According to DFT-PBE, TmMn5Ga7 [No. 44] has an atomic volume of 14.9 A^3/atom.

At the MACE-MPA-0 (machine-learned potential) level, Ru2RhPt [No. 10] (pressure: 5 GPa) shows an atomic volume of 14.1 A^3/atom.

According to DFT-PBEsol, MgAl2S2Se2 [No. 109] ((001) plane strained biaxially by +1.2%) has an atomic volume of 20.5 A^3/atom.

According to DFT-PBE, Re6PbGeC2 [No. 123] has an atomic volume of 14.1 A^3/atom.